DFT results

[r²SCAN] Mn3NiCu2O8 [R-3m]: shear modulus μ = 65 GPa, elastic modulus = 174 GPa
[r²SCAN] L21 GaVNi2: shear modulus μ = 47 GPa, elastic modulus = 132 GPa
[r²SCAN] Hf2La2O7 pyrochlore: shear modulus μ = 95 GPa, elastic modulus = 241 GPa
[r²SCAN] SnRh3B [P4/mbm]: shear modulus μ = 74 GPa, elastic modulus = 199 GPa
[r²SCAN] BiNiScO [P4/nmm]: shear modulus μ = 24 GPa, elastic modulus = 67 GPa
[r²SCAN] Tl3BO3 [P63/m]: shear modulus μ = 13 GPa, elastic modulus = 33 GPa
[r²SCAN] Zr16SiAs15 [Im-3m]: shear modulus μ = 69 GPa, elastic modulus = 175 GPa
[r²SCAN] BiNi2InO6 [R3]: shear modulus μ = 73 GPa, elastic modulus = 190 GPa